Experiment gives KSbS2 (monoclinic, C2/c) a density of 3.26 g/cm³ (X-ray density).
Task: estimate the DFT (r2SCAN) result for KSbS2 in P-3m1.
Answer: density ρ 3.549 g/cm³, mean NN distance 2.894 Å, lattice parameter a 4.022 Å, unit-cell parameter c 7.515 Å and mean distance d_avg of the 6 nearest atoms from the Sb site 2.789 Å

Q: What does DFT (r2SCAN) give for RuRhGa2 in P4/mmm?
A: The density ρ is 10.60 g/cm³, the mean NN distance is 2.595 Å, the lattice parameter a is 4.226 Å, the unit-cell parameter c is 3.013 Å and the mean distance d_avg of the 14 nearest atoms from the Rh site is 2.767 Å.

Q: What does DFT (r2SCAN) give for Lu6AlGaN2 in Fm-3m?
A: The density ρ is 10.06 g/cm³, the mean NN distance is 2.487 Å, the lattice parameter a is 9.187 Å and the mean distance d_avg of the 2 nearest atoms from the Lu site is 2.297 Å.

Task: estimate the DFT (PBEsol) result for Hf2SnTe3H6 in Cm.
Answer: density ρ 8.333 g/cm³, mean NN distance 2.154 Å, lattice parameter a 6.236 Å, b 10.80 Å, unit-cell parameter c 5.497 Å and ∠(a, c) of the conventional cell 111.5 deg

Q: What does DFT (r2SCAN) give for Ca2Ir3As in R-3m?
A: The density ρ is 11.46 g/cm³, the mean NN distance is 2.706 Å, the lattice parameter a is 5.511 Å, the unit-cell parameter c is 12.09 Å and the mean distance d_avg of the 12 nearest atoms from the Ir site is 2.890 Å.

Task: estimate the DFT (r2SCAN) result for Mg4AsPN6 in Cm.
Answer: density ρ 3.502 g/cm³, mean NN distance 1.815 Å, lattice parameter a 5.692 Å, b 9.818 Å, unit-cell parameter c 4.872 Å and ∠(a, c) of the conventional cell 90.19 deg

Task: estimate the DFT (r2SCAN) result for CsRbNaP in P6_3mc.
Answer: density ρ 3.094 g/cm³, mean NN distance 3.319 Å, lattice parameter a 5.285 Å, unit-cell parameter c 12.08 Å, mean nearest-neighbour (NN) distance of rubidium for a coordination number of 11 3.693 Å and mean nearest-neighbour (NN) distance of cesium for a coordination number of 11 3.738 Å

Q: What does DFT (r2SCAN) give for CaCdPH in R-3m?
A: The density ρ is 4.061 g/cm³, the mean NN distance is 2.284 Å, the lattice parameter a is 4.259 Å, the unit-cell parameter c is 28.81 Å and the average distance from the Cd site to its first coordination shell is 1.905 Å.

Task: estimate the DFT (r2SCAN) result for Rb2AgIrF6 in Fm-3m.
Answer: density ρ 5.800 g/cm³, mean NN distance 2.274 Å, lattice parameter a 8.750 Å and mean distance d_avg of the 6 nearest atoms from the Ag site 2.348 Å

Task: estimate the DFT (r2SCAN) result for ZnAg6Al in P-6m2.
Answer: density ρ 9.283 g/cm³, mean NN distance 2.832 Å, lattice parameter a 5.721 Å, unit-cell parameter c 4.668 Å and mean distance d_avg of the 12 nearest atoms from the Zn site 2.855 Å

Task: estimate the DFT (r2SCAN) result for NaAg2ScCl6 in R-3.
Answer: density ρ 3.442 g/cm³, mean NN distance 2.550 Å, lattice parameter a 6.843 Å, unit-cell parameter c 17.72 Å, mean nearest-neighbour (NN) distance of sodium for a coordination number of 6 2.774 Å and mean nearest-neighbour (NN) distance of silver for a coordination number of 6 2.814 Å

Task: estimate the r2SCAN+rVV10 result for W2O2Cl3F3 in Pm.
Answer: density ρ 4.637 g/cm³, mean NN distance 2.016 Å, lattice parameter a 5.498 Å, b 5.499 Å, ∠(a, c) of the conventional cell 110.7 deg and average F nearest-neighbor distance 1.991 Å